Simulation summary

Calculations on an ordered alloy formed by replacing 1 out of every 16 W atoms with Cd in wolfram (Im-3m) (W15Cd cell in Pm-3m, no net charge, uniaxial-stress tension in [100], other stress components zero) with r2SCAN yield a distance between the W-W neighbours that the load stretches most (at 12.5% tensile strain) of 3.707 Å, a distance between the W-W neighbours that the load stretches most (at 15% tensile strain) of 3.805 Å, a distance between the W-W neighbours that the load stretches most (at 17.5% tensile strain) of 3.896 Å, a distance between the W-W neighbours that the load stretches most (at 18.8% tensile strain) of 3.926 Å and a distance between the W-W neighbours that the load stretches most (at 20% tensile strain) of 3.923 Å.